r2SCAN+rVV10 run on α-cristobalite SiO2(101) surface with 4.9 single silanol groups per nm², band of the symmetric C-H stretch of CH3 bonded to C (6 modes per cell) at the reacting site after the step O-H* + Hf(NEt2)4 → O-Hf(NEt2)3* + HNEt2, 1.6 nm² per periodic cell (remark: such values missed their lab check in r2SCAN+rVV10; the product may have lower forms) finished: harmonic frequency ω of the band's lowest-frequency mode = 3010 cm^-1, highest harmonic normal-mode frequency within the band = 3020 cm^-1